Calculated properties

With r2SCAN+rVV10, we obtain for an O atom (in H2O; bonded to 2 H, and to Ga of the surface; donating an H bond to O) of reacted H2O2 (split into H2O (on Ga) and O (on As and Ga)) on clean GaAs(110) slab (adsorbed at an areal density of 0.74/nm²) (remark: other products may be lower) a d_min(O–H) of 0.96 angstrom, a length of the longest oxygen–hydrogen bond of 1.01 angstrom, an O–Ga bond length to the surface of 2.10 angstrom, a d(H···O) of the donated H-bond of 1.66 angstrom and a vertical distance above the highest heavy atom of the adsorbate-free surface of 1.0 angstrom. With r2SCAN+rVV10, we obtain for a surface O atom (bonded to 2 H and 2 La; donating an H bond to O; 0.2 Å below the adsorbate-free surface's top heavy atom) beside reacted Cl2 (split into 2 × Cl (on La)) on hydroxylated hexagonal La2O3(0001) surface at a coverage of 10.0 OH nm⁻² (adsorbed at an areal density of 0.83/nm²) (remark: one of several forms of this termination; the surface is metastable, as it has a lower form; other products may be lower) a d_min(O–H) of 0.97 angstrom, a length of the longest oxygen–hydrogen bond of 1.00 angstrom, a d_min(O–La) of 2.67 angstrom, a length of the longest oxygen–lanthanum bond of 2.84 angstrom and a d(H···O) of the donated H-bond of 1.64 angstrom.